SrGd2Co2O7 (strontium gadolinium cobalt oxide) (P21) was studied in r2SCAN+U, where its volume per atom equals 12.1 Å^3/atom.
AsCa2Cu2P (P-6m2) was studied in DFT (r2SCAN), where its volume per atom equals 19.1 Å^3/atom.
Within r2SCAN+U, In2AlVO6 (R3) is found to have a volume per atom of 10.8 Å^3/atom.
KTlGeSeS2 (P-1) was studied in r2SCAN+rVV10, where its volume per atom equals 28.2 Å^3/atom.
MgVRh (I4/mmm) was studied in DFT (r2SCAN), where its volume per atom equals 16.5 Å^3/atom.
Within r2SCAN+rVV10, La6RuSe5 (lanthanum ruthenium selenide) (C2/m) is found to have a volume per atom of 28.3 Å^3/atom.
Cr2TaSe6 (chromium tantalum selenide) (C2/m) was studied in r2SCAN+rVV10, where its volume per atom equals 22.0 Å^3/atom.
Within DFT (r2SCAN), intermetallic TaFe (Pm-3m) is found to have a volume per atom of 14.3 Å^3/atom.
Ca3CdF8 (Pm-3m) was studied in DFT (r2SCAN), where its volume per atom equals 13.3 Å^3/atom.
Within DFT (r2SCAN), F3O2RbW (Imma) is found to have a volume per atom of 17.1 Å^3/atom.
SrGa2Se2S2 (Cccm) was studied in r2SCAN+rVV10, where its volume per atom equals 25.0 Å^3/atom.
Within DFT (r2SCAN), YBi15Ti12O48 (yttrium bismuth titanium oxide) (P1) is found to have a volume per atom of 12.8 Å^3/atom.
Within DFT (r2SCAN), CaPt2Ge (calcium platinum germanide) (Cmcm) is found to have a volume per atom of 18.2 Å^3/atom.
Within DFT (r2SCAN), La2TiGe6 (lanthanum titanium germanide) (Fm-3m) is found to have a volume per atom of 20.8 Å^3/atom.
Within r2SCAN+rVV10, CCl3F (Pbca) is found to have a volume per atom of 21.2 Å^3/atom.
Within DFT (r2SCAN), LaNiSb (lanthanum nickel antimonide) (I41md) is found to have a volume per atom of 23.9 Å^3/atom.